Computed values

Formula	Symmetry	System	Method	Remark	Ionization energy [eV]	lab value
ferroelectric lithium tantalate	#161	(11-20)-oriented surface, slab thickness = 7.7 Å	PBE0@PBE	-	8.60	-
MgZnTe2	P3m1	(11-20) surface, 6.6 Å film	DFT (r2SCAN)	-	5.84	-
Al2CTe	#160	(11-20)-oriented surface, slab thickness = 9.0 Å	DFT-PBEsol	-	4.46	-
1T-hafnium disulfide	#164	freestanding sheet, 3-layer stack	PBE+D3(BJ)	-	6.30	-
zinc-blende CdTe	F-43m	(110) surface, 16.1 Å film	DFT-PBEsol	-	5.24	ionisation energy = 5.78 eV ((110) face, photothreshold)
BiSbTe3	#8	freestanding sheet, 2-layer stack	r2SCAN+D3(BJ)-ATM	doubtful	4.87	-
gallium(III) telluride (Ga2Te3)	#9	(010)-oriented surface, slab thickness = 14.2 Å	DFT (LDA)	-	5.08	-
TiGeO4	Cmmm	(100) surface, 12.8 Å film	r2SCAN+rVV10	-	7.94	-